Computed values

r2SCAN+rVV10 predicts that an O dangling bond (backed by one Hf) near the interface of amorphous HfO2 on monolayer WS2 (2.0 Å into the amorphous HfO2 from interface 1) (remark: one site in one model; a metastable level in HSE06; the same calculation in HSE06 missed its lab check) has an E(0/-1) − E_v, 1L-WS₂ of 0.21 eV.